First-principles data

Task: estimate the LAK with a full core hole on r2SCAN geometries result for an O atom (neighbours Zn at 1.94 Å (which has 4 O), In at 2.15 Å (6 O), Zn at 2.21 Å (5 O), In at 2.23 Å (5 O)) in amorphous indium-zinc oxide (2:1 In:Zn) (quenched sample no. 4, free of defects, convolved with a 1 eV broadening function, energies calibrated on the observed peak of ZnO) (remark: not checked against measurements; a learned potential made the glass).
Answer: O K-edge absorption cross section at the 1st of 3 peaks 1.02 Mb, maximum cross-section σ_max of O K-edge absorption peak 2 of 3 0.68 Mb and maximum cross-section of the 3rd of 3 peaks in the O K-edge absorption spectrum 0.51 Mb